DFT results

CuV2O6 (C2) | r2SCAN+U | calculated band gap 2.18 eV
Y2Zr2O2N2I3F (P-3m1) | HSE06 hybrid DFT | calculated band gap 1.63 eV
LiMn2Pt2Ga (Pmmm) | r2SCAN meta-GGA | energy of formation -0.53 eV per atom
SrCu2F6 (P21/c) | r2SCAN+rVV10 | calculated least direct gap 1.68 eV
In2GeSe5 (Pc) | r2SCAN+rVV10 | energy of formation -0.52 eV per atom
NiIr (R-3m) | r2SCAN meta-GGA (remark: the crystal is unstable) | energy given off on taking up solid S 1.14 eV per S atom
Nb2Mo2O11 (Cm), (11-1) surface | r2SCAN meta-GGA | surface energy 0.83 J/m²
Mg4V3O7 (C2/m) | r2SCAN+U | shear modulus 122 GPa | Young's modulus 296 GPa
beta-ReO2(023) surface | r2SCAN+rVV10 | surface energy 2.36 J/m²
Na3Li2Fe3Zr2Ti2O15 (P321) | HSE06 hybrid DFT | energy of formation -2.49 eV per atom
MnCN2 (R-3m) | HSE06 hybrid DFT | calculated least direct gap 3.83 eV
RbBeSb (P-6m2) | r2SCAN meta-GGA | net moment 0.00 μB per atom
Y4TiF16 (P-1) | r2SCAN+rVV10 | volume 13.4 Å³ per atom
Hf2TiN4 (Pnma) | r2SCAN meta-GGA | volume 10.7 Å³ per atom
MnFeGe2 (P2_1) | r2SCAN meta-GGA | net moment 1.19 μB per atom
AgGa2As (P3) | r2SCAN+rVV10 | energy of formation -0.17 eV per atom
Zr5Bi2As (I4/mcm), no spin | r2SCAN+rVV10 | volume 21.8 Å³ per atom
Nb2VMn3 (P63/mmc) | r2SCAN meta-GGA | density 7.63 g/cm³ | cohesive energy 4.62 eV/atom | states at Fermi level 0.788 per eV per atom
Ti5Fe3C (P4/mmm) | r2SCAN meta-GGA | volume 13.1 Å³ per atom
Ni2Ir2S5 (Pbcn) | r2SCAN+rVV10 | largest atomic moment 1.06 μB | magnetisation 0.00 T | lead of parallel spins over the best other order -167 meV per magnetic atom
MoSe (I4/mmm) | r2SCAN+rVV10 | volume 20.3 Å³ per atom
Ga2WN4 (P2_1) | r2SCAN+rVV10 | energy of formation -0.53 eV per atom
RbN (Pmmm) | r2SCAN meta-GGA | density 2.45 g/cm³ | energy above competing phases 54 meV/atom | cohesive energy 2.86 eV/atom | states at Fermi level 0.25 per eV per atom
Y2Pt3Si (P6_3/mmc) | r2SCAN meta-GGA | calculated band gap 0.00 eV